Calculated properties

compound; symmetry; system; method; result
monoclinic Mn2O2(SeO3); P2_1/m; -; r2SCAN+U+rVV10; magnetization M 0.00 μB per atom
tetragonal Gd2InGe2; P4/mbm; -; DFT (PBE); "largest site-resolved magnetic moment 6.97 Bohr magnetons; saturation magnetization 0.00 T; absolute DOS spin polarization at EF 0.0 %; energy change from FM to the most stable non-FM ordering -18 meV per magnetic atom"
rhombohedral CsPt2Se3; R-3m; -; DFT (PBE); "ρ 7.00 g/cm3; formation energy with respect to competing phases -35 meV/atom; cohesive energy (E_coh) 3.95 eV/atom"
cubic Co7O8; Fm-3m; -; hybrid DFT (HSE06); Heyd–Scuseria–Ernzerhof (HSE06) energy gap Eg 0.00 eV
MnNiSi; Pnma; transition: Curie; r2SCAN linear response; "Curie-Weiss temperature from linear response 1168 K; energy width of the spin-wave dispersion from a linear-response (LR) calculation 297 meV"
orthorhombic Sb2O2(SO4); P2_12_12; -; DFT (PBE); theoretical E_gap 3.98 eV
GdHS; P-6m2; -; DFT (PBE); atomic volume 15.7 Å³/atom
monoclinic BaP3; C2/m; -; DFT (r2SCAN); "ρ 3.82 g/cm3; cohesive energy (E_coh) 3.89 eV/atom"